Calculated properties

[r²SCAN+rVV10] freestanding (011)-oriented HfO2 thin film 8 cation layers thick, cut from the ferroelectric orthorhombic Pca2_1 phase, polar axis c, with 2 H2O taken up on each face per 37 Å² cell (remark: not checked against measurements): change from the bulk in the spacing between cation layers 1 and 2 (counted from the polarization's positive face) = -15.7 %, change from the bulk in the spacing between cation layers 2 and 3 (counted from the polarization's positive face) = 9.1 %, change from the bulk in the spacing between cation layers 3 and 4 (counted from the polarization's positive face) = -2.0 %, change from the bulk in the spacing between cation layers 4 and 5 (counted from the polarization's positive face) = 3.5 %, change from the bulk in the spacing between cation layers 5 and 6 (counted from the polarization's positive face) = -2.9 %, change from the bulk in the spacing between cation layers 6 and 7 (counted from the polarization's positive face) = 5.1 %
[r²SCAN+rVV10] free-standing (010) slab of monoclinic (P21/c) ZrO2 with 6 cation layers, at -3% biaxial strain, bare (remark: this method missed its lab check): change from the bulk in the spacing between cation layers 1 and 2 (counted from the surface, mean of both faces) = -7.1 %, change from the bulk in the spacing between cation layers 2 and 3 (counted from the surface, mean of both faces) = 2.0 %, change from the bulk in the spacing between cation layers 3 and 4 (counted from the surface, mean of both faces) = -0.6 %
[r²SCAN+rVV10] freestanding (011)-oriented Hf0.5Zr0.5O2 thin film 8 cation layers thick, cut from the ferroelectric orthorhombic Pca2_1 phase, polar axis c, Hf and Zr in alternate planes, with 3 NH3 taken up on each face per 37 Å² cell (remark: not checked against measurements): change from the bulk in the spacing between cation layers 1 and 2 (counted from the polarization's positive face) = -15.4 %, change from the bulk in the spacing between cation layers 2 and 3 (counted from the polarization's positive face) = 8.6 %, change from the bulk in the spacing between cation layers 3 and 4 (counted from the polarization's positive face) = -2.6 %, change from the bulk in the spacing between cation layers 4 and 5 (counted from the polarization's positive face) = 4.0 %, change from the bulk in the spacing between cation layers 5 and 6 (counted from the polarization's positive face) = -2.7 %, change from the bulk in the spacing between cation layers 6 and 7 (counted from the polarization's positive face) = 3.2 %